1. WTiO4 [Cmmm], -0.5% biaxial strain in the (100) plane: PBEsol maximum distance from O to its first-shell neighbors 2.007 angstrom, strain perpendicular to the (100) plane 0.188 %
2. orthorhombic dibarium silicate [Pnma, #62], at 1.5 gigapascals: PBEsol maximum distance from O to its first-shell neighbors 1.653 angstrom, relative volume variation -1.847 %
3. AuAlSb4O12 [P2/m], +0.8% biaxial strain in the (010) plane: PBE maximum distance from O to its first-shell neighbors 2.275 angstrom, strain perpendicular to the (010) plane -0.720 %
4. brookite titanium(IV) oxide, [001] axis strained uniaxially by -3%: PBE maximum distance from O to its first-shell neighbors 2.061 angstrom, mean transverse normal strain 1.006 %
5. Zn2As2O7 [C2/m], +2% uniaxial strain along [010]: r2SCAN maximum distance from O to its first-shell neighbors 1.716 angstrom, mean transverse normal strain -0.724 %
6. monoclinic InAl3O6 [Cm, #8], (001) plane strained biaxially by +0.5%: PBE maximum distance from O to its first-shell neighbors 2.206 angstrom, strain perpendicular to the (001) plane -0.264 %
7. monoclinic InSc3O6 [Cm, #8], (010) plane strained biaxially by +1.2%: PBE maximum distance from O to its first-shell neighbors 2.447 angstrom, strain perpendicular to the (010) plane -0.696 %
8. paratellurite (tellurium(IV) oxide), -3.6% axial strain along [110] at fixed cross-section: PBEsol maximum distance from O to its first-shell neighbors 2.135 angstrom